Q: What does r2SCAN meta-GGA give for ZrCoGa (P-62m)?
A: The volume is 15.9 A^3/atom.